Calculated properties

- Zr<sub>2</sub>I<sub>2</sub>BrCl (No. 1): LDA (remark: doubtful: the gap is so narrow that the bands may be inverted) hole effective mass m<sub>h</sub>* harmonically averaged over directions 0.906 m0
- Mg<sub>3</sub>HfTiMnN<sub>6</sub> (No. 5): PBEsol (remark: doubtful: the gap is so narrow that the bands may be inverted) hole effective mass m<sub>h</sub>* harmonically averaged over directions 0.377 m0
- Na<sub>3</sub>NbSe<sub>4</sub> (No. 217): r²SCAN hole effective mass m<sub>h</sub>* harmonically averaged over directions 0.678 m0
- Cu<sub>4</sub>CoSnSiS<sub>7</sub> (No. 1): HSE06 (remark: not the ground state) hole effective mass m<sub>h</sub>* harmonically averaged over directions 0.508 m0, largest local magnetic moment (spin contribution) 2.554 Bohr magnetons, formation energy referenced to the C2 phases of Cu<sub>4</sub>CoSi<sub>2</sub>S<sub>7</sub> and Cu<sub>4</sub>CoSn<sub>2</sub>S<sub>7</sub> 2.250 meV atom⁻¹
- Be<sub>2</sub>HgZn<sub>3</sub>S<sub>6</sub> (No. 5): LDA hole effective mass m<sub>h</sub>* harmonically averaged over directions 0.445 m0
- Rb<sub>2</sub>Cs<sub>2</sub>Au<sub>8</sub>As<sub>3</sub>P (No. 21): PBEsol hole effective mass m<sub>h</sub>* harmonically averaged over directions 0.216 m0, median energy of optical excitations 1.975 eV, formation energy referenced to the I-4m2 phases of RbCsAu<sub>4</sub>P<sub>2</sub> and RbCsAu<sub>4</sub>As<sub>2</sub> 0.893 meV atom⁻¹
- La<sub>2</sub>PdO<sub>2</sub> (No. 139): r²SCAN hole effective mass m<sub>h</sub>* harmonically averaged over directions 0.192 m0
- SnGe<sub>2</sub>SiSe<sub>4</sub>S<sub>4</sub> (No. 3): PBEsol (remark: doubtful) hole effective mass m<sub>h</sub>* harmonically averaged over directions 1.311 m0